First-principles data

formula  space group  system  theory  remark  surface energy per unit area [J/m²]
BiAsSe(110) slab  Pnma, no. 62  7.0 Å film  hybrid DFT (HSE06)  doubtful: it includes the strain energy of another functional's geometry  0.34
Ir₃Pt(110) slab  P4/mmm, no. 123  7.7 Å film  r2SCAN+SOC  doubtful: it includes the strain energy of another functional's geometry  2.81
Ge2STe  P21/m  (010) surface, 4.0 Å film  SevenNet-l3i5 (machine-learned potential)  -  0.09
Bi3AsTe3  P21/m  (010) surface, 10.8 Å film  BLYP  doubtful: it includes the strain energy of another functional's geometry  0.18
GaAsO₄(110) slab  C222₁, no. 20  10.0 Å film  DFT-LDA  doubtful: it includes the strain energy of another functional's geometry  0.57
MgYNiCu(110) slab  F4̄3m, no. 216  4.6 Å film  HISS+SOC  doubtful: it includes the strain energy of another functional's geometry  0.98
MnRhNiAl(110) slab  F4̄3m, no. 216  6.2 Å film  DFT (r2SCAN)  doubtful: it includes the strain energy of another functional's geometry  1.99
MgLaCu₂Al(100) slab  I4̄m2, no. 119  8.3 Å film  PET-OMat-S (machine-learned potential)  -  0.99
PtPdSi₄(112̄0) slab  R3̄m, no. 166  8.2 Å film  MS-B86bl  doubtful: it includes the strain energy of another functional's geometry  0.89
Pt₂Pd₈Bi(100) slab  C2/m, no. 12  20.7 Å film  DFT (r2SCAN)  -  2.02
HfNb2N  P4/nmm  (100) surface, 9.7 Å film  r2SCAN+SOC  doubtful: it includes the strain energy of another functional's geometry  2.40
SrAg₂GaGe(100) slab  I4mm, no. 107  6.7 Å film  DFT (PBEsol)  -  0.97
NiAs-type TiSe(112̄0) slab  -  10.1 Å film  DFT (PBEsol)  -  1.19
MnFe₂Ni(112̄0) slab  P6̄m2, no. 187  3.7 Å film  DFT (r2SCAN)  doubtful  1.87
ScAl₂Si₂(101̄1) slab  P3̄m1, no. 164  9.3 Å film  DFT-LDA  doubtful: it includes the strain energy of another functional's geometry  0.99
FeRh2Sn  I4/mmm  (100) surface, 4.1 Å film  SOGGA  doubtful: it includes the strain energy of another functional's geometry  2.05